Simulation summary

| Compound | Space group | System | Functional | net magnetic moment μ [μB per atom] |
|---|---|---|---|---|
| Fe-Ga compound Fe5Ga | Cmmm | +1.6% biaxial strain in (001), no Poisson relaxation | LDA | 1.87 |